Computed values

compound	space group	case	method	vacuum work function [eV]
triclinic O4 Pb1 Pt2(100) surface	P-1	terminated by O over O and 3 Pt	r2SCAN	5.37
rhombohedral Bi10 Se3(0001) surface	R-3m	terminated by Bi over Bi, Bi, Bi, Bi, Bi and Bi	r2SCAN+rVV10	4.01
cubic Fe4 Pt1 W1(110) surface	F-43m	terminated by 2 Fe over WFe2Pt	r2SCAN	3.97
tetragonal Al8 Cr4 Lu1(110) surface	I4/mmm	terminated by 2 Cr over 2 Al	r2SCAN	4.10
orthorhombic Cu1 Ge6 Ho2(100) surface	Amm2	terminated by Ho2Ge2 over CuGe4	r2SCAN	3.78
TaNb2B4	Immm	(011) surface, ending in Ta over Nb	r2SCAN	4.04
Ge2Sb2S5	P-3m1	(01-13) surface, ending in S over S	r2SCAN+rVV10	5.57
tetragonal Ba1 P2 Pd2(100) surface	P4/mmm	terminated by PdP2 over BaPd	r2SCAN	5.36
hexagonal MnPtGa(10-11) surface	P63/mmc	terminated by Ga over Pt	r2SCAN	4.50
TiNb5C5	C2/m	(20-1) surface, ending in TiNb2C3 over Nb3C2	r2SCAN	3.74
hexagonal Ag1 Al3 Sc3 Si2(11-20) surface	P-62m	terminated by 2 Sc over Al	r2SCAN	3.47
trigonal Co3 Ga2 Mn1(0001) surface	P-3m1	terminated by Ga over Co and Ga	r2SCAN	4.94
tetragonal Hf1 Si4 Ti1 Zr4(100) surface	P4/m	terminated by half a plane of Hf over Si	r2SCAN	3.64
A15 Mo3Ge(110) surface	-	terminated by Ge over Mo	r2SCAN	4.64
tetragonal Al7 Si5 U4(112) surface	I4/mmm	terminated by Al7 Si5 U4 over Al7 Si5 U4	r2SCAN	3.72
Cd2Sn2SbAs3	C2	(100) surface, ending in SbAs over CdSn	r2SCAN+rVV10	5.13
Mn2TaS6	C2/m	(20-3) surface, ending in S (out of TaS2) over S (out of MnS2), MnS (out of MnS2), TaS (out of TaS2) and S	r2SCAN+rVV10	5.90
orthorhombic Cu1 Mg4 Y1(110) surface	Cmmm	terminated by Mg over Mg and Mg	r2SCAN	3.57
orthorhombic Fe1 P1 Zr1(100) surface	Pnma	terminated by Zr over Zr	r2SCAN	3.48
Eckstrom–Adcock carbide (Fe7C3)	P63mc	(0001) slab, terminated by 4 Fe over 3 Fe	r2SCAN	4.41
BaAu3Ge	P4/nmm	(201) surface, ending in Ge over Au	r2SCAN	3.40
CaPtSi	P213	(100) surface, ending in Pt over Ca	r2SCAN	3.60
Mg4RhPd	P4/mmm	(001) surface, ending in Mg over Rh	r2SCAN	3.11
double perovskite Ba2NiOsO6(111) surface	-	terminated by BaO3 over Os	r2SCAN	3.45
La2Cu2GeSi	P-6m2	(10-10) surface, ending in half a plane of La over CuSi	r2SCAN	1.80
monoclinic Bi3 O5(310) surface	C2/m	terminated by BiO over Bi	r2SCAN	3.73
Zr3NiPt2ZnAl2	Amm2	(010) surface, ending in Zr over Pt	r2SCAN	3.92
LaPdCu	P-6m2	(0001) surface, ending in PdCu over La	r2SCAN	4.75
Zn2GeAs3	Cc	(13-1) surface, ending in Zn2Ge over 3 As	r2SCAN	4.52
CuTi2S4	R-3m	(0001) surface, ending in Ti over Cu and 4 S	r2SCAN	3.30
Sr2IrPd3Sn4	P-4m2	(101) surface, ending in PdSn over PdSn and PdSn	r2SCAN	4.52
tetragonal Cr4 Si7 Zr4(100) surface	I4/mmm	terminated by Si over 2 Zr	r2SCAN	4.28